Simulation summary

When V₅TaC₆ (C2/m) is calculated with PBEsol, the formation energy is -0.52 eV/atom. We ran r2SCAN on Sm2Si2O7 (P21/c) and found that its formation energy is -3.47 eV/atom. We ran r²SCAN+rVV10 on SmBiO4 (C2/c) and found that its formation energy is -2.23 eV/atom. We ran r2SCAN on OsSc₃O (Cmcm) and found that its formation energy is -1.53 eV/atom. We ran r2SCAN on Heusler SnZrCo₂ (Fm3̄m) and found that its formation energy is -0.40 eV/atom. When Nb₅Se₂ (I4/mmm) is calculated with r²SCAN+rVV10, the formation energy is -0.53 eV/atom. When Pd₄RbAs₂ (Cmmm) is calculated with r2SCAN, the formation energy is -0.43 eV/atom. When Be₈FeGe₃Si₄P₁₆ (I4̄) is calculated with HSEsol, the formation energy is -0.34 eV/atom. When Ga₄HgRh₅ (P4/mmm) is calculated with r2SCAN, the formation energy is -0.61 eV/atom. We ran r2SCAN on ZrMnFe (Amm2) and found that its formation energy is -0.14 eV/atom. When PrZrN2 (R-3m) is calculated with r2SCAN, the formation energy is -1.74 eV/atom. We ran r²SCAN+rVV10 on In₂CuNaTe₄ (I4̄) and found that its formation energy is -0.48 eV/atom. When Ga₄Ti₃ (I4/mmm) is calculated with r2SCAN, the formation energy is -0.46 eV/atom. We ran r2SCAN on Ca₈C (Fm3̄m) and found that its formation energy is 0.04 eV/atom. We ran r2SCAN on CdZn2O3 (Cc) and found that its formation energy is -1.46 eV/atom. We ran r2SCAN on Mo5B6 (Cmmm) and found that its formation energy is -0.46 eV/atom.